DFT results

crystal  symmetry  theory  remark  result
Ta$_{3}$NbV$_{4}$O$_{20}$  Pm  r²SCAN  -  electron band mass 0.79 m_e
Rh$_{4}$Zn$_{2}$SnGe  P4/mmm  r²SCAN  metallic, and in good metals electrons carry most of the heat  bulk modulus divided by modulus of rigidity 2.82; P-wave velocity V$_{P}$ 5.23 km s⁻¹; speed of sound (transverse waves) 2.57 km s⁻¹; Debye sound velocity v$_{D}$ 2.88 km s⁻¹; characteristic Debye temperature Θ 354 K; theoretical minimum κ$_{L}$ 0.98 W m⁻¹ K⁻¹
Sc$_{2}$Ga$_{9}$Al  P4/mmm  r²SCAN  -  unscreened Drude ħω_p 6.34 eV; minimum unscreened plasma energy over polarizations 5.40 eV; energy of the lowest plasmon mode 14.45 eV; Q$_{LSP}$ (−ε′/ε″) at 633 nm 0.84; α$_{s}$ (opaque sample) 21 %; T$_{lum}$ (film thickness 10 nm) 10 %
antiperovskite Ca3BiN  Pm-3m  r²SCAN  -  stiffness coefficient c$_{11}$ 126 GPa; stiffness coefficient c$_{12}$ 26.3 GPa; stiffness coefficient c$_{44}$ 53.3 GPa